r2SCAN+rVV10 run on wurtzite Al0.67Sc0.33N doped with 16.7% La on the cation sites, (0001) layer biaxially strained by +1%, one Al24Sc16La8N48 quasirandom cell, no configurational averaging finished: mean in-plane Born effective charge of Al (plane normal to c) = 2.69 e, mean Z*33 of Al (3 ∥ c) = 2.71 e, mean in-plane Born effective charge of Sc (plane normal to c) = 3.06 e, mean Z*33 of Sc (3 ∥ c) = 3.42 e, mean in-plane Born effective charge of La (plane normal to c) = 3.90 e, mean Z*33 of La (3 ∥ c) = 3.87 e